First-principles data

| Crystal | Symmetry | Method | Volume [Å³ per atom] |
|---|---|---|---|
| TaPtAl | F4̄3m | MS2 | 18.1 |